We ran harmonic transition-state theory on optB88-vdW//rev-vdW-DF2 on loss of an H atom from surface-bound Mo((CH3)3CN)2(N(CH3)2)2, leaving Mo((CH3)3CN)2(CH3NCH2)(N(CH3)2)* and H* on Mo(110) with a 24.0 B/nm² precoverage (1.75 nm² cell) (remark: the same calculation in rev-vdW-DF2 missed its lab check on clean surfaces' barriers; the search may have missed a lower arrangement of the layer; the products may have a lower form, or attract) and found that its log10 of the reverse rate constant in s⁻¹ at 300 °C, per site at unit coverages is 6.0.